- Nb$_{3}$Si$_{2}$Se$_{4}$S$_{2}$F$_{6}$ (P3), scheme: MBD-FI, parts: layers: the tool for HSE06 with many-body dispersion HSE06 exfoliation energy without dispersion correction -1.7 meV Å⁻²
- Sr$_{2}$PtO$_{3}$ (Imm2), (112) surface plane: r2SCAN+rVV10 (remark: may be polar) surface energy per unit area 1.26 J m-2
- TiGeSb (Pnma), oxygen interstitial: DFT (r2SCAN) binding energy of a single interstitial O atom 1.92 eV, relaxation volume of one O interstitial 12.1 Å³, O-induced change in net cell magnetic moment (one atom added) 0.00 μ_B
- 2H-MoTe$_{2}$: optB86b-vdW magnetic moment per atom 0.00 Bohr magnetons per atom
- RbLaRu$_{4}$As$_{4}$ (P4/mmm): DFT (r2SCAN) modulus of rigidity (G) 36 GPa, Young's modulus E 92 GPa
- Cu$_{2}$HgGeSe$_{2}$S$_{2}$ (C2): hybrid DFT (HSE06) calculated band gap E$_{g}$ 0.75 eV
- anti-Ruddlesden–Popper Ca$_{4}$Bi$_{2}$O: DFT (r2SCAN) magnetic moment per atom 0.00 Bohr magnetons per atom
- SrMgB$_{2}$O$_{5}$ (P2$_{1}$), (10-1) surface plane: DFT (r2SCAN) surface energy per unit area 0.88 J m-2
- ordered Rb$_{3.5}$Li$_{0.5}$Hf$_{11}$Te$_{24}$ (P1): r2SCAN+rVV10 E$_{f}$ -1.00 eV atom⁻¹
- Na$_{2}$PbSn(SO$_{4}$)$_{3}$ (P2$_{1}$3): DFT (r2SCAN) (remark: with most of the surface rearranged) weighted surface energy of the Wulff shape 0.33 J m-2, flatness of the crystal's equilibrium form 1, elongation of the equilibrium crystal shape 1, formation energy of a 5 nm nanoparticle -1.634 eV atom⁻¹
- NH4ZnF3 (P-4m2): hybrid DFT (HSE06) E$_{f}$ -1.45 eV atom⁻¹
- Y$_{11}$ThTa$_{3}$TcO$_{28}$ (P2): DFT (r2SCAN) magnetic moment per atom 0.00 Bohr magnetons per atom
- silver copper tantalum telluride Ag2CuTaTe4 (#111): hybrid DFT (HSE06) calculated band gap E$_{g}$ 1.82 eV
- CuAlSiTe4 (I-4), carriers: holes: HSE06 with spin-orbit coupling where it matters, at 300 K HSE06 density-of-states hole mass m$_{dh}$ 0.48 m0
- Cr2VMo2O12 (Pbcn): DFT (r2SCAN) atomic volume 15.3 Å³/atom
- Cu$_{2}$Al$_{2}$Ge (P-3m1), (02-21) surface plane: DFT (r2SCAN) work function 4.38 eV